Calculated properties

HSE06 on r2SCAN geometries predicts that an O atom (bonded to 3 In and 1 Ga; 3.28 Å from the defect) at an O vacancy (charge +2; the missing O was bonded to 2 In, 1 Ga and 1 Zn; nearest metals In at 2.3 Å, In at 2.3 Å, Zn at 2.5 Å, Ga at 2.9 Å and Ga at 3.2 Å) in non-crystalline InGaZnO4 (remark: such values missed their lab check; a learned potential made the glass) has an electric quadrupole coupling constant C_Q of the O-17 nucleus of 2.02 MHz.